Simulation summary

We ran DFT (r2SCAN) on Zn5Au2Rh [I4/mmm, #139] and found that its principal component of the electric field gradient at the rhodium site is -1.65 ×10²¹ V/m² and its EFG asymmetry parameter η at the Rh site is 0.00.
We ran r²SCAN+U on Ra2Cu(PO4)2 [C2/m] and found that its principal component of the electric field gradient at the phosphorus site is -1.81 ×10²¹ V/m² and its EFG asymmetry parameter η at the P site is 0.83.
When Ca2Pd6SiB [R-3m] is calculated with DFT (r2SCAN), the principal component of the electric field gradient at the calcium site is 0.73 ×10²¹ V/m², the EFG asymmetry parameter η at the Ca site is 0.00, the Ca NQCC (absolute value) is 0.721 MHz, the Ca NQR frequency ν_NQR (highest line) is 0.154 MHz, the principal component of the electric field gradient at the palladium site is -8.10 ×10²¹ V/m² and the EFG asymmetry parameter η at the Pd site is 0.26.
We ran r²SCAN+U+rVV10 on Mn2TlLiCl6 [C2/c, #15] and found that its principal component of the electric field gradient at the manganese site is 2.37 ×10²¹ V/m², its EFG asymmetry parameter η at the Mn site is 0.64, its Mn NQCC (absolute value) is 18.9 MHz and its Mn NQR frequency ν_NQR (highest line) is 5.31 MHz.
We ran r²SCAN+U on PbFeIn2O6 [R3] and found that its principal component of the electric field gradient at the lead site is 19.8 ×10²¹ V/m², its EFG asymmetry parameter η at the Pb site is 0.00, its principal component of the electric field gradient at the iron site is 2.04 ×10²¹ V/m² and its EFG asymmetry parameter η at the Fe site is 0.00.
We ran r²SCAN+rVV10 on Y2S [P4/nmm, #129] and found that its principal component of the electric field gradient at the sulfur site is -1.24 ×10²¹ V/m², its EFG asymmetry parameter η at the S site is 0.00, its S NQCC (absolute value) is 2.08 MHz and its S NQR frequency ν_NQR (highest line) is 1.04 MHz.
We ran DFT (r2SCAN) on Zr2GeSi [P21/m] and found that its principal component of the electric field gradient at the germanium site is -5.27 ×10²¹ V/m², its EFG asymmetry parameter η at the Ge site is 0.12, its Ge NQCC (absolute value) is 25.0 MHz, its Ge NQR frequency ν_NQR (highest line) is 4.16 MHz, its principal component of the electric field gradient at the silicon site is -2.45 ×10²¹ V/m² and its EFG asymmetry parameter η at the Si site is 0.10.
We ran DFT (r2SCAN) on Pt2AgSe4 [Fd-3m, #227] and found that its principal component of the electric field gradient at the silver site is 0.00 ×10²¹ V/m², its principal component of the electric field gradient at the selenium site is -5.72 ×10²¹ V/m² and its EFG asymmetry parameter η at the Se site is 0.00.
When V2ZrBa3O9 [C2, #5] is calculated with r²SCAN+U, the principal component of the electric field gradient at the zirconium site is -3.28 ×10²¹ V/m², the EFG asymmetry parameter η at the Zr site is 0.47, the Zr NQCC (absolute value) is 14.0 MHz, the Zr NQR frequency ν_NQR (highest line) is 4.03 MHz, the principal component of the electric field gradient at the vanadium site is -2.82 ×10²¹ V/m² and the EFG asymmetry parameter η at the V site is 0.26.
When Sc2PbTe4 [Cmcm, #63] is calculated with r²SCAN+rVV10, the principal component of the electric field gradient at the lead site is 40.0 ×10²¹ V/m², the EFG asymmetry parameter η at the Pb site is 0.01, the principal component of the electric field gradient at the scandium site is -1.58 ×10²¹ V/m², the EFG asymmetry parameter η at the Sc site is 0.16, the Sc NQCC (absolute value) is 8.41 MHz and the Sc NQR frequency ν_NQR (highest line) is 1.80 MHz.
When C20H18N2O6 [P-1, #2] is calculated with r²SCAN+rVV10, the principal component of the electric field gradient at the nitrogen site is -9.56 ×10²¹ V/m², the EFG asymmetry parameter η at the N site is 0.02, the N NQCC (absolute value) is 4.72 MHz and the N NQR frequency ν_NQR (highest line) is 3.56 MHz.
We ran r²SCAN+U+rVV10 on KTlMnBr4 [P21/m] and found that its principal component of the electric field gradient at the potassium site is 0.81 ×10²¹ V/m², its EFG asymmetry parameter η at the K site is 0.96, its K NQCC (absolute value) is 1.18 MHz, its K NQR frequency ν_NQR (highest line) is 0.672 MHz, its principal component of the electric field gradient at the thallium site is -4.03 ×10²¹ V/m² and its EFG asymmetry parameter η at the Tl site is 0.82.